DFT results

HSE06 predicts that neutral V_{Ta} in TaW4 (I4/m) (tantalum-rich, 25 atoms/cell) (remark: doubtful: it includes the strain energy of another functional's geometry) has an energy of formation of 5.59 eV.
LDA predicts that neutral Mg_{i} in MgZnO2 (Pmc21) (relative to the pure elements, supercell of 32 atoms) (remark: doubtful: it includes the strain energy of another functional's geometry) has an energy of formation of 1.19 eV.
r²SCAN gives neutral Sc_{Mg} in MgScPdNi (F-43m) (relative to the pure elements, supercell of 32 atoms) an energy of formation of -0.46 eV.
OFR2 gives neutral H_{i} in TaNbN (P-3m1) (relative to the pure elements, supercell of 24 atoms) (remark: doubtful: it includes the strain energy of another functional's geometry) an energy of formation of 0.10 eV.
PBEsol predicts that neutral Fe_{Cr} in WCrFeAl (F-43m) (relative to the pure elements, supercell of 32 atoms) has an energy of formation of -0.97 eV.
LDA gives neutral V_{Mo} (site 1 of 3) in WMo5N6 (R32) (relative to the pure elements, supercell of 48 atoms) (remark: doubtful: it includes the strain energy of another functional's geometry) an energy of formation of -0.21 eV.
r2SCAN+SOC gives a neutral Sn vacancy in Pd3Sn (I4/mmm) (32-atom cell, Pd-rich) (remark: doubtful: it includes the strain energy of another functional's geometry) an energy of formation of 1.03 eV.
HSE06 predicts that neutral V_{As} (site 4 of 5) in In5Al3P3As5 (Pm) (relative to the pure elements, supercell of 32 atoms) (remark: doubtful: it includes the strain energy of another functional's geometry) has an energy of formation of 3.86 eV.
PBEsol gives neutral V_{Ge} (next to 4 S, 1 Se and 1 Te) in Ge5S2Se2Te (Cm) (relative to the pure elements, supercell of 30 atoms) an energy of formation of 0.47 eV.
SevenNet-0 (machine-learned potential) predicts that neutral Ti_{Ru} in Ti3Ru2Cu (P4/mmm) (relative to the pure elements, supercell of 24 atoms) has an energy of formation of 1.66 eV.
PBEsol gives neutral Ga_{In} (site 2 of 6) in In6GaP6Sb (Cm) (relative to the pure elements, supercell of 42 atoms) (remark: doubtful: it relaxed to a cell whose proportions differ from the given one's by over 8%) an energy of formation of -0.23 eV.
HSE06 predicts that a neutral Zn-on-Hg antisite (site 2 of 2) in Hg2Zn3Se5 (Cm) (30-atom cell, from the pure elements) has an energy of formation of -1.24 eV.
r2SCAN+SOC gives neutral Pd_{Ir} (4-fold site) in Y2Ir3PdGa4 (P-4m2) (relative to the pure elements, supercell of 30 atoms) an energy of formation of -0.21 eV.
SevenNet-l3i5 (machine-learned potential) predicts that a neutral La-on-Ca antisite in Ca2LaTaO6 (R-3) (30-atom cell, from the pure elements) has an energy of formation of 0.11 eV.
PET-OMat-S (machine-learned potential) predicts that a neutral Cu vacancy (site 3 of 4) in Cu3P (P63cm) (24-atom cell, P-rich) has an energy of formation of -0.08 eV.
PBEsol gives a neutral Si vacancy (site 6 of 8) in Si2CGe (Cm) (48-atom cell, from the pure elements) an energy of formation of 3.05 eV.
r²SCAN predicts that neutral Cu_{In} in CuIn2AsTe2 (I-4m2) (relative to the pure elements, supercell of 30 atoms) has an energy of formation of 1.32 eV.
PBEsol predicts that neutral V_{La} in LaPdGeP (P4/nmm) (relative to the pure elements, supercell of 32 atoms) has an energy of formation of 5.27 eV.
optB88-vdW gives neutral V_{Rh} (next to 3 Cu, 6 Rh and 5 Ti) in Ti2Rh3Cu (P-3m1) (relative to the pure elements, supercell of 36 atoms) (remark: doubtful: it includes the strain energy of another functional's geometry) an energy of formation of 1.92 eV.
PBEsol predicts that neutral Fe_{V} (site 2 of 3) in V6MoFe (P4/mmm) (relative to the pure elements, supercell of 32 atoms) has an energy of formation of -0.54 eV.
HSE06 gives a neutral Ir vacancy (site 1 of 5) in ScHf3Ir12 (P4/mmm) (32-atom cell, from the pure elements) (remark: doubtful: it includes the strain energy of another functional's geometry) an energy of formation of 3.10 eV.
HSE06 predicts that a neutral Se vacancy (site 1 of 3) in W3VS5Se3 (Pm) (24-atom cell, from the pure elements) (remark: doubtful: it includes the strain energy of another functional's geometry) has an energy of formation of 3.09 eV.
HSE06 predicts that a neutral Sr vacancy in Sr2CaAu2 (P4/mbm) (40-atom cell, from the pure elements) (remark: doubtful: it includes the strain energy of another functional's geometry) has an energy of formation of 1.70 eV.
HSE06 gives a neutral O interstitial in HfMoPt4Si6 (Pm) (24-atom cell, from the pure elements) (remark: doubtful: it includes the strain energy of another functional's geometry) an energy of formation of -1.63 eV.